| compound | space group | system | functional | result |
|---|---|---|---|---|
| Hf2P3I3 | Pm | biaxially strained by +1% in the (001) plane | PBE+D3(BJ) | distance from phosphorus to the furthest atom in its first coordination sphere 2.216 angstrom; ε_zz (z normal to the (001) plane) -0.697 % |
| elemental phosphorus | Cmce | biaxially strained by +0.8% in the (010) plane | PBE+D3(BJ) | distance from phosphorus to the furthest atom in its first coordination sphere 2.252 angstrom; ε_zz (z normal to the (010) plane) -0.038 % |